DFT results

r2SCAN predicts that Si substituting for Sb in BaZn2Sb2 in I4/mmm (1 in 10) has a substitution energy E_sub of 1.16 eV. PBEsol gives the point defect Zn_Cu in La2Cu2Ga in C2/m (1 in every 14 substituted) a substitution energy E_sub of -0.11 eV. r2SCAN predicts that Pb substituting for Cu in Cu2HgSnS4 in I-42m (1 in 8) has a substitution energy E_sub of 1.34 eV. PBEsol gives the point defect Mg_Pt in L12 PtNi3 in Pm-3m (1 in every 8 substituted) a substitution energy E_sub of 0.04 eV. r2SCAN predicts that the point defect Al_Sn (next to 4 Ag and 8 Cu) in Ag3Cu3Sn2 in P4mm (1 in every 8 substituted) has a substitution energy E_sub of -0.62 eV. AM05 gives the point defect W_Mo in TiMoN2 in P6_3/mmc (1 in every 8 substituted) (remark: doubtful: it includes the strain energy of another functional's geometry) a substitution energy E_sub of 0.09 eV. r2SCAN+D3(BJ) gives the point defect Cd_In (site 2 of 6) in In6Se5S in P3m1 (1 in every 18 substituted) a substitution energy E_sub of 1.05 eV. rev-vdW-DF2 predicts that the point defect Pt_Ni in MnNiN2 in I-42d (1 in every 8 substituted) (remark: doubtful: it includes the strain energy of another functional's geometry) has a substitution energy E_sub of 1.52 eV. optB88-vdW predicts that the point defect Ga_W (next to 6 Se) in TaWSSe3 in P3m1 (1 in every 6 substituted) (remark: doubtful: it includes the strain energy of another functional's geometry) has a substitution energy E_sub of 3.22 eV. SevenNet-0 (machine-learned potential) predicts that N substituting for O (site 2 of 3) in Ba2Ir3O8 in C2/m (1 in 16) has a substitution energy E_sub of 3.21 eV. PET-MAD-S 1.6 (machine-learned potential) predicts that the point defect Pb_Ag (16-fold site) in Au7Ag6 in R-3m (1 in every 24 substituted) has a substitution energy E_sub of -0.13 eV. TM predicts that the point defect Ag_Pd (site 3 of 3) in FePd3 in C2/m (1 in every 24 substituted) (remark: doubtful: it includes the strain energy of another functional's geometry) has a substitution energy E_sub of 0.42 eV.